- MgSc3FeCo in I4/mmm, no. 139: optB88-vdW (remark: doubtful: it includes the strain energy of another functional's geometry) excess enthalpy over a mechanical mixture of P4/mmm MgSc3Co2 and P4/mmm MgSc3Fe2 -13.54 meV/atom